DFT results

clean wurtzite ZnO(10-10) surface, reaction SiCl3* → SiCl2* + Cl* (further dissociation; following Si2Cl6 → SiCl3* + SiCl3*; the grafted Si is bonded to one O of the surface; SiCl3 = trichlorosilyl), cell cross-section 1.34 nm² parallel to the surface by transition-state theory on r2SCAN+rVV10 (remark: not checked against measurements) => base-10 logarithm of the barrier-crossing rate constant in s⁻¹ at 100 °C 6.5, base-10 logarithm of the barrier-crossing rate constant in s⁻¹ at 200 °C 7.8, base-10 logarithm of the barrier-crossing rate constant in s⁻¹ at 300 °C 8.6, base-10 logarithm of the barrier-crossing rate constant in s⁻¹ at 400 °C 9.2